one Re atom on substrate-free graphene with a complex of one C vacancy and 3 N substitutionals on its rim sites by HSE06+rVV10 on r2SCAN+rVV10 geometries (remark: the same calculation in r2SCAN+rVV10 missed its lab check) => energy difference between the penetration transition state and an adatom on the pristine sheet, positive if the transition state is higher -1.46 eV